Simulation summary

r²SCAN gives Ba3Pd3In (Cmcm) a mean Bader charge on barium atoms of 1.13 e, a mean Bader charge on palladium atoms of -1.06 e and a mean Bader charge on indium atoms of -0.19 e.
r²SCAN gives Y3RhGa3Si2 (P-62m, #189) a density of states at the Fermi level of 0.22 per eV per atom.
r²SCAN gives TaNb4S8 (P63/mmc, #194) a shortest Nb–S bond length of 2.45 Å and a shortest Ta–S bond length of 2.47 Å.
r²SCAN gives BaTiRuP2 (I-4m2, #119) a plasma frequency of 3.62 eV, a Fermi velocity v_F (rms) of 4.55 ×10⁵ m/s, a ρ·λ of 17.8 ×10⁻¹⁶ Ω m², a minimum plasma energy ħω_p of 1.78 eV, a max. plasma freq. of 4.25 eV and a resistivity–mean free path product along the best axis of 13.0 ×10⁻¹⁶ Ω m².